Simulation summary

At the r2SCAN level, Al3Os (P63/mmc, #194) shows a charge-current spin polarization P_j (majority spin positive) of 0.00 %, an ω_p,min over all directions of 2.60 eV, a free-carrier plasma frequency along the direction where it is highest of 5.39 eV, a ρλ product of 16.7 10⁻¹⁶ Ω m², a ρ_0λ along the optimal transport axis of 12.5 10⁻¹⁶ Ω m² and a ρ × λ (worst-case axis) of 51.2 10⁻¹⁶ Ω m². At the r2SCAN level, Pb3TlLi6 (P21/m, #11) shows a charge-current spin polarization P_j (majority spin positive) of 0.00 %, an ω_p,min over all directions of 3.12 eV, a free-carrier plasma frequency along the direction where it is highest of 3.94 eV, a ρλ product of 27.4 10⁻¹⁶ Ω m², a ρ_0λ along the optimal transport axis of 22.3 10⁻¹⁶ Ω m² and a ρ × λ (worst-case axis) of 34.5 10⁻¹⁶ Ω m². At the r2SCAN+rVV10 level, Mo6NdTe8 (R-3, #148) shows a charge-current spin polarization P_j (majority spin positive) of 0.00 %, a root-mean-square Fermi speed ⟨v_F²⟩^(1/2) of 1.52 10⁵ m/s, an ω_p,min over all directions of 1.16 eV, a ρλ product of 51.9 10⁻¹⁶ Ω m², a ρ_0λ along the optimal transport axis of 38.3 10⁻¹⁶ Ω m² and a ρ × λ (worst-case axis) of 63.1 10⁻¹⁶ Ω m². At the r2SCAN level, AlB2-type MgB2 (P6/mmm) shows a charge-current spin polarization P_j (majority spin positive) of 0.00 %, an ω_p,min over all directions of 6.77 eV, a free-carrier plasma frequency along the direction where it is highest of 7.30 eV, a ρλ product of 9.3 10⁻¹⁶ Ω m², a ρ_0λ along the optimal transport axis of 8.6 10⁻¹⁶ Ω m² and a ρ × λ (worst-case axis) of 11.1 10⁻¹⁶ Ω m². According to r2SCAN, CsCl-type lithium aluminide has a charge-current spin polarization P_j (majority spin positive) of 0.00 %, an ω_p,min over all directions of 7.66 eV, a free-carrier plasma frequency along the direction where it is highest of 7.66 eV, a ρλ product of 10.4 10⁻¹⁶ Ω m², a ρ_0λ along the optimal transport axis of 10.4 10⁻¹⁶ Ω m² and a ρ × λ (worst-case axis) of 10.4 10⁻¹⁶ Ω m². At the r2SCAN level, Hf3Sc (P63/mmc, #194) shows a charge-current spin polarization P_j (majority spin positive) of 0.00 %, an ω_p,min over all directions of 3.08 eV, a free-carrier plasma frequency along the direction where it is highest of 3.31 eV, a ρλ product of 19.3 10⁻¹⁶ Ω m², a ρ_0λ along the optimal transport axis of 16.5 10⁻¹⁶ Ω m² and a ρ × λ (worst-case axis) of 21.1 10⁻¹⁶ Ω m². At the r2SCAN+rVV10 level, PdY2Se (Cmcm, #63) shows a charge-current spin polarization P_j (majority spin positive) of 0.00 %, a root-mean-square Fermi speed ⟨v_F²⟩^(1/2) of 3.77 10⁵ m/s, an ω_p,min over all directions of 1.75 eV, a ρλ product of 22.2 10⁻¹⁶ Ω m², a ρ_0λ along the optimal transport axis of 17.1 10⁻¹⁶ Ω m² and a ρ × λ (worst-case axis) of 50.9 10⁻¹⁶ Ω m². At the r2SCAN+rVV10 level, Bi2Mg (Fd-3m, #227) shows a charge-current spin polarization P_j (majority spin positive) of 0.00 %, a root-mean-square Fermi speed ⟨v_F²⟩^(1/2) of 8.67 10⁵ m/s, an ω_p,min over all directions of 6.38 eV, a ρλ product of 11.0 10⁻¹⁶ Ω m², a ρ_0λ along the optimal transport axis of 11.0 10⁻¹⁶ Ω m² and a ρ × λ (worst-case axis) of 11.0 10⁻¹⁶ Ω m². According to r2SCAN, SrRu2 (Fd-3m) has a charge-current spin polarization P_j (majority spin positive) of -7 %, an ω_p,min over all directions of 5.64 eV, a free-carrier plasma frequency along the direction where it is highest of 5.64 eV, a ρλ product of 9.0 10⁻¹⁶ Ω m², a ρ_0λ along the optimal transport axis of 9.0 10⁻¹⁶ Ω m² and a ρ × λ (worst-case axis) of 9.0 10⁻¹⁶ Ω m². According to r2SCAN, Ni2Lu4C5 (Pmm2, #25) has a charge-current spin polarization P_j (majority spin positive) of 0.00 %, an ω_p,min over all directions of 1.00 eV, a free-carrier plasma frequency along the direction where it is highest of 4.35 eV, a ρλ product of 28.5 10⁻¹⁶ Ω m², a ρ_0λ along the optimal transport axis of 12.2 10⁻¹⁶ Ω m² and a ρ × λ (worst-case axis) of 184.5 10⁻¹⁶ Ω m². According to r2SCAN, A15 V3Sb (Pm-3n) has a charge-current spin polarization P_j (majority spin positive) of 0.00 %, an ω_p,min over all directions of 1.87 eV, a free-carrier plasma frequency along the direction where it is highest of 1.87 eV, a ρλ product of 31.4 10⁻¹⁶ Ω m², a ρ_0λ along the optimal transport axis of 31.4 10⁻¹⁶ Ω m² and a ρ × λ (worst-case axis) of 31.4 10⁻¹⁶ Ω m². At the r2SCAN+rVV10 level, Nb3B2 (P-3m1, #164) shows a charge-current spin polarization P_j (majority spin positive) of 0.00 %, a root-mean-square Fermi speed ⟨v_F²⟩^(1/2) of 3.68 10⁵ m/s, an ω_p,min over all directions of 3.21 eV, a ρλ product of 12.5 10⁻¹⁶ Ω m², a ρ_0λ along the optimal transport axis of 10.9 10⁻¹⁶ Ω m² and a ρ × λ (worst-case axis) of 17.6 10⁻¹⁶ Ω m². At the r2SCAN level, W2B (ditungsten boride) (I4/mcm, #140) shows a charge-current spin polarization P_j (majority spin positive) of 0.00 %, an ω_p,min over all directions of 5.87 eV, a free-carrier plasma frequency along the direction where it is highest of 6.36 eV, a ρλ product of 8.6 10⁻¹⁶ Ω m², a ρ_0λ along the optimal transport axis of 7.8 10⁻¹⁶ Ω m² and a ρ × λ (worst-case axis) of 9.1 10⁻¹⁶ Ω m². At the r2SCAN+rVV10 level, La4Te3S (R-3m, #166) shows a charge-current spin polarization P_j (majority spin positive) of 0.00 %, a root-mean-square Fermi speed ⟨v_F²⟩^(1/2) of 4.10 10⁵ m/s, an ω_p,min over all directions of 2.41 eV, a ρλ product of 27.5 10⁻¹⁶ Ω m², a ρ_0λ along the optimal transport axis of 25.1 10⁻¹⁶ Ω m² and a ρ × λ (worst-case axis) of 34.1 10⁻¹⁶ Ω m². At the r2SCAN level, Hf3ScN4 (Pm-3m, #221) shows a charge-current spin polarization P_j (majority spin positive) of 0.00 %, an ω_p,min over all directions of 8.02 eV, a free-carrier plasma frequency along the direction where it is highest of 8.02 eV, a ρλ product of 8.3 10⁻¹⁶ Ω m², a ρ_0λ along the optimal transport axis of 8.3 10⁻¹⁶ Ω m² and a ρ × λ (worst-case axis) of 8.3 10⁻¹⁶ Ω m². According to r2SCAN, Ga2Ta5C3 (R-3m, #166) has a charge-current spin polarization P_j (majority spin positive) of 0.00 %, an ω_p,min over all directions of 1.57 eV, a free-carrier plasma frequency along the direction where it is highest of 3.82 eV, a ρλ product of 26.9 10⁻¹⁶ Ω m², a ρ_0λ along the optimal transport axis of 20.0 10⁻¹⁶ Ω m² and a ρ × λ (worst-case axis) of 85.2 10⁻¹⁶ Ω m². According to r2SCAN, InIr2B2 (I4/mmm, #139) has a charge-current spin polarization P_j (majority spin positive) of 0.00 %, an ω_p,min over all directions of 2.94 eV, a free-carrier plasma frequency along the direction where it is highest of 3.30 eV, a ρλ product of 20.4 10⁻¹⁶ Ω m², a ρ_0λ along the optimal transport axis of 18.3 10⁻¹⁶ Ω m² and a ρ × λ (worst-case axis) of 26.4 10⁻¹⁶ Ω m². At the r2SCAN+rVV10 level, GeSiTe3 (P-31m) shows a charge-current spin polarization P_j (majority spin positive) of 0.00 %, a root-mean-square Fermi speed ⟨v_F²⟩^(1/2) of 4.05 10⁵ m/s, an ω_p,min over all directions of 2.28 eV, a ρλ product of 32.6 10⁻¹⁶ Ω m², a ρ_0λ along the optimal transport axis of 31.0 10⁻¹⁶ Ω m² and a ρ × λ (worst-case axis) of 36.5 10⁻¹⁶ Ω m². According to r2SCAN+rVV10, InS (indium monosulfide) (Fm-3m, #225) has a charge-current spin polarization P_j (majority spin positive) of 0.00 %, a root-mean-square Fermi speed ⟨v_F²⟩^(1/2) of 8.29 10⁵ m/s, an ω_p,min over all directions of 6.46 eV, a ρλ product of 10.6 10⁻¹⁶ Ω m², a ρ_0λ along the optimal transport axis of 10.6 10⁻¹⁶ Ω m² and a ρ × λ (worst-case axis) of 10.6 10⁻¹⁶ Ω m². At the r2SCAN level, La3Nb8O24 (C2/m) shows a charge-current spin polarization P_j (majority spin positive) of 0.00 %, an ω_p,min over all directions of 0.10 eV, a free-carrier plasma frequency along the direction where it is highest of 2.41 eV, a ρλ product of 68.4 10⁻¹⁶ Ω m², a ρ_0λ along the optimal transport axis of 43.6 10⁻¹⁶ Ω m² and a root-mean-square Fermi speed ⟨v_F²⟩^(1/2) of 4.95 10⁵ m/s. According to r2SCAN+rVV10, 3R-lithium titanium disulfide (R-3m, #166) has a charge-current spin polarization P_j (majority spin positive) of 58 %, a root-mean-square Fermi speed ⟨v_F²⟩^(1/2) of 3.07 10⁵ m/s, an ω_p,min over all directions of 0.93 eV, a ρλ product of 34.3 10⁻¹⁶ Ω m², a ρ_0λ along the optimal transport axis of 24.7 10⁻¹⁶ Ω m² and a ρ × λ (worst-case axis) of 157.0 10⁻¹⁶ Ω m². At the r2SCAN level, hexagonal niobium disilicide shows a charge-current spin polarization P_j (majority spin positive) of 0.00 %, an ω_p,min over all directions of 3.11 eV, a free-carrier plasma frequency along the direction where it is highest of 4.02 eV, a ρλ product of 20.2 10⁻¹⁶ Ω m², a ρ_0λ along the optimal transport axis of 19.9 10⁻¹⁶ Ω m² and a ρ × λ (worst-case axis) of 20.4 10⁻¹⁶ Ω m². At the r2SCAN level, Ga7AgCa2 (P-4m2, #115) shows a charge-current spin polarization P_j (majority spin positive) of 0.00 %, an ω_p,min over all directions of 2.37 eV, a free-carrier plasma frequency along the direction where it is highest of 5.59 eV, a ρλ product of 19.8 10⁻¹⁶ Ω m², a ρ_0λ along the optimal transport axis of 14.7 10⁻¹⁶ Ω m² and a ρ × λ (worst-case axis) of 64.2 10⁻¹⁶ Ω m². At the r2SCAN+rVV10 level, CdMg (Pmma, #51) shows a charge-current spin polarization P_j (majority spin positive) of 0.00 %, a root-mean-square Fermi speed ⟨v_F²⟩^(1/2) of 11.57 10⁵ m/s, an ω_p,min over all directions of 6.10 eV, a ρλ product of 13.3 10⁻¹⁶ Ω m², a ρ_0λ along the optimal transport axis of 11.5 10⁻¹⁶ Ω m² and a ρ × λ (worst-case axis) of 15.6 10⁻¹⁶ Ω m².